DFT results

LAK on r2SCAN geometries predicts that an O atom (bonded to 4 Zn; 3.09 Å from the defect) at an O vacancy (charge 0; the missing O was bonded to 1 Ga and 2 Zn; nearest metals Zn at 1.3 Å, Ga at 1.6 Å, Zn at 1.7 Å, Zn at 3.4 Å and Ga at 3.5 Å) in amorphous oxide of Ga and Zn in the atomic ratio 1:2 (remark: such values missed their lab check; a learned potential made the glass) has a ¹⁷O quadrupole coupling C_Q (eQV_zz/h) of 1.83 MHz.